crystal; space group; case; functional; mean NN distance [Å]; mean distance d_avg of the 6 nearest atoms from the As site [Å]
Li2TlAsBr6; R-3; on the lattice of Li2TlSbBr6; HSE06; 2.764; 2.666